Calculated properties

cesium dititanate (Cs₂Ti₂O₅) (No. 12); HSE06; computed least direct gap 5.17 eV; computed band gap with spin-orbit coupling 5.17 eV
germanium disulfide (GeS₂) (No. 137); HSE06; computed least direct gap 2.52 eV; computed band gap with spin-orbit coupling 2.51 eV [experiment: GeS2 (amorphous): optical gap 3.07 eV]
Al₂Te₅ (No. 12); r2SCAN+rVV10; computed least direct gap 1.25 eV
IrSiS (No. 14); r2SCANh; computed least direct gap 1.98 eV; density 8.84 g/cm³; energy above competing phases -34 meV/atom
BaLa2ZnSe5 (Pnma); HSE06; computed least direct gap 2.37 eV
FeVSi2O6 (Pna21); r2SCAN+U; computed least direct gap 2.03 eV
CaGa2As2 (R-3m); HSE06; computed least direct gap 0.51 eV; computed band gap with spin-orbit coupling 0.40 eV
anatase titanium dioxide; HSE06; computed least direct gap 4.03 eV; density 3.91 g/cm³; energy above competing phases -160 meV/atom [experiment: smallest direct gap 3.5 eV (anatase), density 3.9 g/cm³ (anatase, specific gravity)]
LiGa₂Al₃O₈ (No. 212); HSE06; computed least direct gap 5.95 eV; computed band gap with spin-orbit coupling 5.91 eV
Li₆MgTe₄ (No. 63); HSE06; computed least direct gap 3.24 eV
SrRuO₄ (No. 141); HSE06; computed least direct gap 2.64 eV
LiBaTeF (No. 129); HSE06; computed least direct gap 3.38 eV; computed band gap with spin-orbit coupling 3.09 eV; density 4.88 g/cm³; energy above competing phases 56 meV/atom
Na₂(NH₃)H₂ (No. 8); HSE06; computed least direct gap 4.83 eV
pyrochlore Y₂Pt₂O₇; HSE06; computed least direct gap 3.63 eV; computed band gap with spin-orbit coupling 3.10 eV
cesium monosilicide (CsSi) (No. 218); HSE06; computed least direct gap 2.20 eV; computed band gap with spin-orbit coupling 2.20 eV
CaMgW₂O₈ (No. 12); HSE06; computed least direct gap 6.61 eV; density 5.12 g/cm³; energy above competing phases 35 meV/atom
Ag2In2TeSe3 (C2); r2SCANh; computed least direct gap 0.98 eV; density 5.72 g/cm³; energy above competing phases 7 meV/atom
Sr₈Ga₁₆S₃₁ (No. 1); HSE06; computed least direct gap 2.79 eV; computed band gap with spin-orbit coupling 2.79 eV; density 3.53 g/cm³; energy above competing phases 26 meV/atom
Sr₄TcO₆ (No. 167); HSE06; computed least direct gap 3.14 eV; computed band gap with spin-orbit coupling 3.11 eV
CsGaRhRuO₆ (No. 20); HSE06; computed least direct gap 1.82 eV
Mn₅O₈ (No. 166); r2SCAN+U; computed least direct gap 0.74 eV
CsY₂AsS₂ (No. 164); HSE06; computed least direct gap 2.30 eV; computed band gap with spin-orbit coupling 1.22 eV
SrPtO₃ (No. 62); HSE06; computed least direct gap 3.75 eV
Cs₃Ga₂AlTe₆ (No. 140); HSE06; computed least direct gap 2.04 eV